Calculated properties

| compound | case | theory | remark | ΔG(separated reactants → reactant complex) at 25 °C [kJ mol⁻¹] | free energy of the Hf–O bond-forming transition state TS1 relative to the isolated reactants at 25 °C [kJ mol⁻¹] | free-energy difference at 25 °C (first intermediate, with the bond intact and a non-water entering group attached to the metal, minus separated reactants) [kJ mol⁻¹] | ΔG(separated reactants → Int2) at 25 °C, with the bond still intact and a new ligand other than water on the metal [kJ mol⁻¹] | ΔG(separated reactants → Hf-O cleavage TS3) at 25 °C [kJ mol⁻¹] | ΔG of the product complex vs. separated reactants (25 °C) [kJ mol⁻¹] |
|---|---|---|---|---|---|---|---|---|---|
| breaking of the Hf-O bond in a cluster model of HfO₂, Hf(OH)F₂-OHf(OH)₃, by aqueous H₂O₂ along a pathway that preserves the latter's O-O bond | explicit solvation by 3 further H2O, 1 mol dm⁻³ etchant, mechanism in which the metal first coordinates the new ligand | ωB97M-V/SMD//B3LYP-D4 | this method missed its lab check; includes the metal's uptake of water; the metal may hold too few waters; forms with a further bridge, which can be much lower, were left out | -98.7 | -80.7 | -115.3 | -140.1 | -72.6 | -95.5 |